First-principles data

At the r2SCAN+rVV10 level, initially clean NiSi(010) (Pnma setting, b the shortest axis) after adsorption of 21.3 O/nm² (1.13 nm² cell) (remark: a rebuilt layer, which a real surface needn't reach; from a provisional projection; the starting surface has a lower form) shows an ICOHP averaged over the bonds from added O to its Si neighbours (2 bonded, one or more over 0.6 Å higher than the O) of -8.59 eV and a mean ICOBI per O–Si bond for added O coordinated to 2 Si and lying more than 0.6 Å below at least one of them of 0.73.